At the r2SCAN level, HfAu4Zn2 in R-3m shows a nearest neighbours (Au–Zn) of 2.61 Å and a nearest neighbours (Hf–Au) of 2.80 Å. At the r2SCAN level, GdTl in P4/mmm, #123 shows a field gradient Vzz (Gd) of 1.24 ×10²¹ V/m², a field gradient's asymmetry (Gd) of 0.00, a quadrupole coupling size (Gd) of 38.0 MHz, a highest NQR line (Gd) of 19.0 MHz, a field gradient Vzz (Tl) of -38.4 ×10²¹ V/m² and a field gradient's asymmetry (Tl) of 0.00.